Computed values

AuHS in Aem2, atomically thin sheet, 1 monolayer; vdW-DF3-opt2; cleavage energy 0.4 J/m2
Sn3S2Se4 in C2/m, sheet, 2 layers; DFT-LDA; cleavage energy 0.2 J/m2
AsP in P21/m, sheet, 1 layer; rVV10; cleavage energy 0.3 J/m2
CrSeI in Pmmn, atomically thin sheet, thickness of 3 layers; rVV10; cleavage energy 0.3 J/m2
BiSrSe2F in P4/nmm, atomically thin sheet, 1 monolayer; r2SCAN+D3(BJ); cleavage energy 0.6 J/m2
GeSeTe in Pmm2, sheet, 5 layers; r2SCAN+D3(BJ); cleavage energy 0.4 J/m2
TaSnSSe3 in Pm, sheet, 4 layers; rVV10; cleavage energy 0.4 J/m2
TaZr3Se8 in C2/m, atomically thin sheet, thickness of 2 layers; r2SCAN+D3(BJ); cleavage energy 0.4 J/m2
NiSeS in R-3m, atomically thin sheet, thickness of 2 layers; r2SCAN+rVV10; cleavage energy 0.5 J/m2
VTe2H in R3m, atomically thin sheet, thickness of 3 layers; rVV10; cleavage energy 0.5 J/m2
HfZrS3Se in C2/m, sheet, 5 layers; r2SCAN+D3(BJ); cleavage energy 0.4 J/m2
BiSe2 in C2/m, atomically thin sheet, thickness of 3 layers; r2SCAN+D3(BJ); cleavage energy 0.5 J/m2
4H-AgI in P63mc, sheet, 2 layers; r2SCAN+D3(BJ); cleavage energy 0.2 J/m2
ZrSHBr in R3m, sheet, 4 layers; r2SCAN+D3(BJ); cleavage energy 0.6 J/m2
Bi2Sb4SeTe8 in Cm, atomically thin sheet, 1 monolayer; r2SCAN+D3(BJ); cleavage energy 0.3 J/m2
PtVS4 in C2/m, atomically thin sheet, thickness of 2 layers; rVV10; cleavage energy 0.5 J/m2